Computed values

Task: estimate the optB88-vdW result for Si substituting for As in Nb2AsP (Imm2) (1 in 9).
Answer: electronic DOS in a window of about ±0.4 eV centered on the Fermi energy 0.415 states/eV per atom

Q: What does PBE+D3(BJ) give for In substituting for Ni in NiBr2 (R-3m) (14.3% In)?
A: The a-axis length is 3.689 Å, the lattice parameter c is 18.25 Å, the average distance from the dopant site to its 6 nearest neighbors is 2.688 Å and the relative change in mean atomic volume is 3.399 %.

Task: estimate the PBE+D3(BJ) result for SnHfZr2Te8 (#10).
Answer: formation energy -0.64 eV per atom

Q: What does DFT (PBEsol) give for a (1 1 1)-oriented surface of L12 Fe3Ge (8.3 Å film)?
A: The electronic DOS in a window of about ±0.2 eV centered on the Fermi energy is 0.672 states/eV per atom, the spin polarization near the Fermi level is -51.66 % and the maximum local spin moment is 2.262 μ_B.